DFT results

## Mg-Mo-Al compound Mg3Mo2Al18 (Fd-3m, No. 227), (111) slab, top layer Mg, then 3 Al and, on the other side, top layer 3 Al, then 3 Al and 6 Al
r2SCAN results
mean E_surf: 1.06 J m⁻²
mean direction-averaged surface stress (tensile positive): 2.6 N/m

## sapphire (aluminum oxide), Ga-Cu pair (Ga_Al–Cu_i)
HSE06 results
remark: the host may rearrange around Ga_Al–Cu_i(-1); the host may rearrange around Cu_i(-1)
association energy (> 0 is attractive) for Ga_Al⁰ + Cu_i⁻ -> (Ga_Al–Cu_i)⁻: 1.69 eV

## K2OsCOBr5(001) surface (Pnma, No. 62), top layer O, then Br, C, Br, Br and 2 K
r²SCAN+rVV10 results
E_surf: 0.19 J m⁻²

## Na14Mg2Te9 (P-3), Al on Mg's site
DD-RSH-CAM results
remark: further charges may be stable
(0/+) CTL above the VBM: 3.54 eV
(0/+) CTL below the CBM: 0.48 eV
(-/0) CTL above the VBM: 3.58 eV
(-/0) CTL below the CBM: 0.44 eV

## (Bi0.9585Eu0.0415)2Te3 (R-3m, No. 166), substitutionally disordered alloy
r²SCAN+rVV10 results
⟨dNN(Bi–Te)⟩: 3.16 Å
⟨dNN(Eu–Te)⟩: 3.19 Å

## LaCrSe3 (lanthanum chromium selenide) (Pnma, No. 62), neutral La monovacancy, under lanthanum-rich conditions
r2SCAN results
E_f (unrelaxed): 6.40 eV

## Ca10Si6F (I-42m), (112) surface, ending in 2 Ca over Si and, on the other side, ending in Ca over Ca2F, Ca and 2 Ca
r2SCAN results
mean E_surf: 0.85 J m⁻²
mean direction-averaged surface stress (tensile positive): 0.8 N/m

## zinc-blende gallium(III) arsenide, O-Si pair (O_As–Si_Ga)
HSE06 results
remark: O_As–Si_Ga(-2) has rearranged away from the named sites; the host may rearrange around O_As(-1)
association energy (> 0 is attractive) for O_As⁻ + Si_Ga⁺ + 2 e⁻ -> (O_As–Si_Ga)²⁻: 1.17 eV

## Cu2HgSiSe4 (Pmn21), Nd on Hg's site
r²SCAN with HSE06 band edges results
remark: 4f levels left out
(0/+) CTL above the VBM: 1.04 eV
(0/+) CTL below the CBM: 0.01 eV

## Yb-Pb compound Yb5Pb3 (P63/mcm, No. 193), dilute limit of Mn doping
r2SCAN results
remark: it replaces Yb
solution energy at the solubility limit: 1.03 eV
misfit volume ΔV: -13.4 Å³ per solute atom
magnetic moment of the solute atom: -4.5 Bohr magnetons

## BaMo0.5Sn0.5(PO4)2 (P-1, No. 2), substitutionally disordered alloy
r²SCAN+U results
alloy formation energy relative to the end members: 0.4 meV atom⁻¹
interaction parameter Ω: 0.017 eV per shared site
theoretical density: 4.23 g/cm^3
deviation from Vegard's law, (V − V_Vegard)/V_Vegard: 0.0 %

## Ba2ScO4 (barium scandium oxide) (I4/mmm, No. 139), (103) slab, top layer a half layer of O, then Ba
r2SCAN results
E_surf: 0.89 J m⁻²

## wurtzite-kesterite Ag2ZnSiS4, Zn on the Si site
r²SCAN with HSE06 band edges results
remark: further charges may be stable
number of unpaired electrons in the +1 charge state: 1
number of unpaired electrons in the -1 charge state: 1
number of unpaired electrons in the -2 charge state: 0.00

## BaSn(AsO4)2(11-2) surface (C2/m, No. 12), top layer O, then O and O
r2SCAN results
energy of occupied surface states above the valence band maximum: 0.56 eV
tensile surface stress τ averaged over in-plane directions: 1.1 N/m

## ZrW2 (Fd-3m), (111) surface, ending in W over Zr
r2SCAN results
work function Φ: 3.22 eV

## linnaeite (tricobalt tetrasulfide), (311) slab, top layer 3 S, then S, from the bulk band edges
r2SCAN results
ionization potential: 5.78 eV

## Cu2InAlTe4 (I-4), Cu vacancy, site 2c at 0 0.5 0.25, in the growth that favours it most
r²SCAN+rVV10 with HSE06 band edges results
formation energy ΔEf with the Fermi level at the center of the bandgap: -0.30 eV

## C (Fd-3m), Mg on C's site next to a vacancy of C
r2SCAN results
remark: Mg_C–v_C(-3) may not be converged
association energy (> 0 is attractive) for Mg_C²⁻ + V_C⁻ -> (Mg_C–V_C)³⁻: 6.47 eV

## Sn2Nb2O7 (tin niobium oxide) (C2/m, No. 12), (11-1) slab, top layer 2 O, then SnNb, from the bulk band edges
r2SCAN results
ionization potential: 6.90 eV

## HgTe (F-43m), (110) surface, ending in HgTe over HgTe
r²SCAN+rVV10 results
vertical relaxation of surface tellurium (negative towards the centre of the slab): 0.24 Å
vertical relaxation of surface mercury (negative towards the centre of the slab): -0.62 Å

## TaMoTe4 (tantalum molybdenum telluride) (Pmn21, No. 31)
r²SCAN+rVV10 results
exfoliation energy: 24.8 meV Å⁻²
exfoliation energy: 95 meV atom⁻¹
exfoliation energy of the unrelaxed monolayer: 29.8 meV Å⁻²
N(EF) of the monolayer: 0.28 per eV per atom
single-layer work function Φ: 5.00 eV

## CaNiP2O7(001) surface (P-1, No. 2), top layer a half layer of O, then a half layer of O and Ca, from the bulk band edges
r²SCAN+U results
ionization potential: 8.50 eV

## bcc tantalum metal, dilute limit of P doping
r2SCAN results
remark: it replaces Ta
heat of solution with respect to the pure elemental solute: -0.56 eV
solution energy at the solubility limit: 2.11 eV
misfit volume ΔV: -6.0 Å³ per solute atom
binding energy Eb of the most strongly bound adjacent solute–vacancy pair: 0.75 eV

## YB2C2(100) surface (P4/mbm, No. 127), top layer a half layer of Y, then B
r2SCAN results
vertical relaxation of surface yttrium (negative towards the centre of the slab): -0.20 Å